Calculated properties

We ran r²SCAN on PdSrSi(100) surface (P2₁3) and found that its surface energy γ is 1.14 J/m^2. When ordered CuGaTe₁.₅Se₀.₅(201̄) surface (C2) is calculated with r2SCAN+rVV10, the surface energy γ is 0.57 J/m^2. We ran r²SCAN on the (11-20) surface of MgHgTe2 (R3m) and found that its surface energy γ is 0.26 J/m^2. When the (10-10) surface of CaCu5-type YFe5 (P6/mmm) is calculated with r²SCAN, the surface energy γ is 1.89 J/m^2. We ran r²SCAN on Ni₄La₂GeSb₃(100) surface (P4mm) (nonmagnetic calculation) and found that its surface energy γ is 0.87 J/m^2. We ran r²SCAN on the (11-23) surface of Zn5TeSe4 (R3m) and found that its surface energy γ is 0.46 J/m^2. We ran r²SCAN on the (01-1) surface of Ca7Cd(O2)8 (P1) and found that its surface energy γ is 0.77 J/m^2. We ran r²SCAN on the (11-20) surface of Ga7Te10 (R32) and found that its surface energy γ is 0.20 J/m^2. When Ca₂Na₃SbS₆(111) surface (C2/m) is calculated with r²SCAN (remark: may be polar), the surface energy γ is 0.55 J/m^2. When SnPd₆SbTe(001) surface (I4mm) is calculated with r²SCAN, the surface energy γ is 0.50 J/m^2. When Ga₂BiSe₄(101) surface (P4/nnc) is calculated with r²SCAN, the surface energy γ is 0.36 J/m^2. When ZnPt₂Ba₃(001) surface (Pnma) is calculated with r²SCAN, the surface energy γ is 0.45 J/m^2. When Al₃NiZr₂(112̄0) surface (R3̄m) is calculated with r²SCAN, the surface energy γ is 1.97 J/m^2. We ran r2SCAN+rVV10 on the (100) surface of AgBiS2 (Pnma) and found that its surface energy γ is 0.46 J/m^2. We ran r²SCAN on Sc₇La₈CaO₂₄(11̄0) surface (P1̄) and found that its surface energy γ is 1.13 J/m^2. We ran r2SCAN+rVV10 on Ga₂SrSb₂O₇(101̄1) surface (R32) and found that its surface energy γ is 0.92 J/m^2.